| formula | space group | case | theory | result |
|---|---|---|---|---|
| AlInScN$_3$ | P3m1, trigonal | Pb$_{\mathrm{In}}$ (site 1 of 2), 1 out of 6 | HSEsol | computed widest DOS gap near the Fermi level E$_F$ 1.079 eV; computed HOMO-LUMO gap 0.000 eV |
| IrCa$_2$B | R3m, rhombohedral | - | HSE06 | DOS within ~0.4 eV of E$_F$ 0.464 states/eV per atom |